* antiparallel bilayer of H-WTe2 on PtS2 in AbC CbC stacking, stacking order: bottom → top, anions: uppercase, in-plane lattices: strained to match: HSE06-D3(BJ) on r2SCAN+rVV10 geometries (remark: not checked against measurements; sensitive to the layer spacing, which this method didn't relax) energy relative to AbC AcA stacking 202.75 meV per unit cell